formula & space group & functional & remark & energy relative to the P6222 structure [meV/atom] \\
\hline
rutile-type silicon(IV) oxide & - & BKS (force field) & - & -62.14 \\
WSi$_{2}$ (tungsten silicide) & P6/mmm & WC & doubtful: it includes the strain energy of another functional's geometry & 619.1 \\
rutile tin(IV) oxide & - & GGA-PBE & - & -471.8 \\
LuPO$_{4}$ (lutetium(III) phosphate) & P2$_{1}$/c & GGA-PBEsol & - & -1.05 \\
CO$_{2}$ (carbon dioxide) & P3$_{1}$21 & DFT-LDA & - & -177.6 \\
TaSi2 & Fm-3m & GGA-PBE & doubtful: it includes the strain energy of another functional's geometry & 912.7 \\
Mg$_{2}$Ni & I4/mcm & LDA (VWN) & doubtful: it includes the strain energy of another functional's geometry & 3.36 \\
rutile germanium(IV) oxide & - & r²SCAN & doubtful: it includes the strain energy of another functional's geometry & -169.5 \\
rutile titanium(IV) oxide & P4$_{2}$/mnm & GFN1-xTB (tight binding) & - & -118.0 \\